Zr3Mn2Ga (space group P4/mmm) / DFT (r2SCAN) / resistivity times mean free path along worst axis 41.2 ×10⁻¹⁶ Ω m²
Mo3Te2Se4 (space group P-6m2) / r²SCAN+rVV10 / electron density of states mass 2.3 m_e / effective density of conduction states at 300 K 9e+19 per cm³ / distance to the next conduction band 0.00 eV / hole mass 1.1 m_e / hole density of states mass 3.2 m_e / effective density of valence states at 300 K 1.4e+20 per cm³